First-principles data

At the r2SCAN level, CaPd₂GeAs in No. 42 (remark: doubtful: the k-mesh, or the interpolation on it, may be too coarse) shows a lattice constant a of 6.101 angstrom and a lattice parameter b of 6.055 angstrom.

At the OFR2 level, Rb₂TaSI₅ in No. 107 shows a calculated smallest valence-to-conduction band gap at the same k-point of 0.886 eV.